First-principles data

beta-silicon carbide, Pb at the Si position (PbSi), BTE-RTA at 300 K, neutral defect density of 1e20 cm^-3 / HSE06 (partly with r2SCAN force constants) + T-matrix and Boltzmann transport (remark: the same calculation in r2SCAN missed its lab check; from a small supercell, whose images affect the defect strongly) / phonon frequency at 50% cumulative lattice thermal conductivity 7.1 THz / Λph at 50% cumulative κph 77 nm